{"formula": "LuTeH", "sg": "#187", "xc": "HISS", "calculated band gap [eV]": 2.42}
{"formula": "LaTiCu2Ga", "sg": "I-4m2", "xc": "HISS", "remark": "doubtful: it relaxed to a cell whose proportions differ from the given one's by over 8%", "volume [Å³/atom]": 19.0}